r2SCAN on r2SCAN+rVV10 geometries gives an unsupported 6-cation-layer (100) slab cleaved from ferroelectric o-Hf0.5Zr0.5O2 (Pca21) (polarization along c, layer-ordered Hf/Zr, 1×2 surface cell, clean faces, 1 Mg on Hf sites and 1 O vacancy per 51 Å², dopants in the surface cation layer on the side whose vacuum level was lower in the undoped film) (remark: the same calculation in r2SCAN+rVV10 missed its lab check; the doped film is only metastable with the dopants in the middle; includes a rearrangement of a face with the dopants in the middle) an energy of segregation from the centre of the film (negative if favourable) of -1.246 eV per Mg.